| compound | system | method | remark | result |
|---|---|---|---|---|
| clean Ru(0001) surface | (cyclopentadienyl)tris(dimethylamido)hafnium adsorbed on a full inhibitor layer of C6H6 (bound by C6H6 → C6H6*; 2.5 per nm²), less one molecule per cell,, 1.57 nm² cell | optB88-vdW//r2SCAN+rVV10 | not checked against measurements | adsorption energy for molecular (undissociated) adsorption, negative if favourable -1.42 eV |
| elementary step Al(CH3)Br* + * → Al(CH3)* + Br* on Al3Ti(110) with Al termination | - | optB88-vdW//rev-vdW-DF2 | this method puts whole depositions too far uphill | reaction energy at infinite separation of the adsorbed species 0.20 eV |
| α-quartz SiO2(0001) with 9.7 geminal OH groups per nm² | etch step (*O)2Si(OH)2 + HBr(g) → (*O)2SiBr(OH) + H2O(g) (HBr replacing OH), 1.44 nm² cell | r2SCAN+rVV10 | - | ZPE correction to the activation energy from the adsorbed state 0.12 eV; ZPE correction to the transition-state energy (vs. separated reactants) 0.16 eV; ZPE correction to the adsorption energy before reaction 0.04 eV; ZPVE correction to ΔE_rxn (separated products relative to separated reactants) 0.04 eV |
| Si40O70 model of amorphous SiOₓ with x = 1.75 | one H2O molecule, at one cell's bottleneck, in a ring of 8 Si and 7 O atoms, centred 2.43 Å from the nearest atom of the undisturbed glass, closest contact H to O 1.85 Å | r2SCAN on r2SCAN+rVV10 geometries | not checked against measurements; the glass is a bond-switching model | energy barrier for permeation from the gas phase to the highest saddle point on the most favourable path through the glass 0.12 eV; energy barrier for diffusion along the easiest path through the glass (highest point minus lowest-energy site) 0.54 eV |